First-principles data

Q: What does r2SCAN meta-GGA give for Zn2PdPt3Si4 (C2)?
A: The mean Pt–neighbor distance (9 nearest neighbors) is 2.612 Å and the mean Pd–neighbor distance (9 nearest neighbors) is 2.620 Å.